Compound; Space group; Method; Largest lasting moment of a d shell in the paramagnet [μB]; Largest instantaneous moment of a d shell [μB]
LaFeO3; P4mm; PBEsol+DMFT; 4.571; 4.608